We ran optB86b-vdW on CuSn$_{2}$ (space group C2/c) and found that its mean density of states in a window of roughly ±0.2 eV centred on E$_{F}$ is 0.433 states/eV per atom.

We ran HSE06 hybrid DFT on BaCuAl2 (space group R-3m) and found that its mean density of states in a window of roughly ±0.2 eV centred on E$_{F}$ is 0.615 states/eV per atom and its mean Fermi velocity ⟨v$_{F}$⟩ is 5.062 10⁵ m/s.

When anti-ThCr2Si2-type BiLa$_{2}$O$_{2}$ (+3.38% shear strain between [001] and [100]) is calculated with r2SCAN+D4, the mean density of states in a window of roughly ±0.2 eV centred on E$_{F}$ is 0.153 states/eV per atom.

When Sn$_{8}$AgIn (space group C222) (on the lattice of AgAuSn8) is calculated with vdW-DF-cx, the mean density of states in a window of roughly ±0.2 eV centred on E$_{F}$ is 0.484 states/eV per atom.

We ran OFR2 on PtPd$_{2}$ReO$_{6}$ (space group Cmmm) and found that its mean density of states in a window of roughly ±0.2 eV centred on E$_{F}$ is 0.603 states/eV per atom.

When AlYMg (space group P6$_{3}$/mmc) is calculated with DFT-LDA, the mean density of states in a window of roughly ±0.2 eV centred on E$_{F}$ is 0.767 states/eV per atom.

We ran DFT-LDA on Zn$_{3}$Ir$_{2}$ (space group R$\bar{3}$m) and found that its mean density of states in a window of roughly ±0.2 eV centred on E$_{F}$ is 0.896 states/eV per atom.

When RuN$_{2}$ (ruthenium dinitride) (space group Pnnm) is calculated with DFT (PBEsol), the mean density of states in a window of roughly ±0.2 eV centred on E$_{F}$ is 0.402 states/eV per atom.

When Al$_{3}$ZnTi$_{3}$Si$_{2}$ (space group P$\bar{6}$2m) (on the lattice of Sc3ZnAl3Si2) is calculated with TPSS, the mean density of states in a window of roughly ±0.2 eV centred on E$_{F}$ is 0.700 states/eV per atom, the degree of spin polarisation around E$_{F}$ is 12.13 % and the largest atomic spin magnetic moment is 0.217 Bohr magnetons.

We ran r2SCAN meta-GGA on GaTa$_{2}$Ge (space group R3m) and found that its mean density of states in a window of roughly ±0.2 eV centred on E$_{F}$ is 0.562 states/eV per atom and its mean Fermi velocity ⟨v$_{F}$⟩ is 5.445 10⁵ m/s.

We ran DFT-LDA on Pt$_{2}$V (space group I4/mmm) and found that its mean density of states in a window of roughly ±0.2 eV centred on E$_{F}$ is 0.740 states/eV per atom and its mean Fermi velocity ⟨v$_{F}$⟩ is 3.072 10⁵ m/s.

We ran r2SCAN+SOC on Nb2VMo (space group P4/mmm) and found that its mean density of states in a window of roughly ±0.2 eV centred on E$_{F}$ is 1.180 states/eV per atom and its mean Fermi velocity ⟨v$_{F}$⟩ is 4.661 10⁵ m/s.

When InZnAgMn (space group P4mm) (-0.75% uniaxial strain along [110]) is calculated with DFT-LDA, the mean density of states in a window of roughly ±0.2 eV centred on E$_{F}$ is 0.503 states/eV per atom, the mean Fermi velocity ⟨v$_{F}$⟩ is 4.627 10⁵ m/s and the largest atomic spin magnetic moment is 3.565 Bohr magnetons.

When AuCuDy$_{2}$ (space group Fm$\bar{3}$m) is calculated with r2SCAN+SOC, the mean density of states in a window of roughly ±0.2 eV centred on E$_{F}$ is 1.665 states/eV per atom, the largest atomic spin magnetic moment is 4.545 Bohr magnetons and the maximum absolute site-resolved orbital moment m$_{orb}$ is 0.836 Bohr magnetons.

We ran LDA+SOC on AlCuSrSi$_{2}$ (space group I$\bar{4}$m2) and found that its mean density of states in a window of roughly ±0.2 eV centred on E$_{F}$ is 0.263 states/eV per atom.

When In$_{5}$NAs$_{3}$Sb (space group R3m) (at 1 GPa) is calculated with BEEF-vdW, the mean density of states in a window of roughly ±0.2 eV centred on E$_{F}$ is 0.103 states/eV per atom.